First-principles data

## Ti2MgC (11-20) (space group R-3m), 9.2 Å film
TM results
work function: 3.38 eV

## NiCu6 (space group C2/m), (001) surface, 15.0 Å film
r²SCAN results
work function: 4.52 eV

## CaFeSn3 (space group I4mm), (100) surface, 7.1 Å film
HSE06 results
remark: doubtful: the cells may differ in a second way, such as a distortion that only some of them made, so their differences needn't come from the stated change
work function: 3.90 eV

## Sn2InAu8 (100) (space group C2/m), 22.1 Å film
r²SCAN results
work function: 4.55 eV

## In8Ag (100) (space group I4/mmm), 19.6 Å film
r²SCAN results
work function: 3.98 eV

## CuNiCo2 (11-20) (space group P3m1), 4.9 Å film
HSE06 results
work function: 4.31 eV

## InIr2Mg (110) (space group Fm-3m), 4.5 Å film
PBEsol results
work function: 3.76 eV

## LaPtAuAl5 (space group Imm2), (100) surface, 8.3 Å film
vdW-DF-cx results
work function: 3.98 eV

## In2Hf (001) (space group I41/amd), 20.1 Å film
MS-B86bl results
work function: 3.75 eV

## ZnBa2, film, in (110) orientation,, about 12 Å thick, with Sr for the outermost Ba
r²SCAN results
work function: 2.70 eV

## Zn5Co6Hf, film, in (010) orientation,, about 12 Å thick ({110} on the underlying cubic axes), with In for the outermost Zn
HSE06 results
remark: doubtful
work function: 4.28 eV

## CrAuTe2 (11-20) (space group R-3m), 7.9 Å film
AM05 results
work function: 4.83 eV